Nb3S6Te2W (#44) by rev-vdW-DF2 -> ΔEf -0.88 eV per atom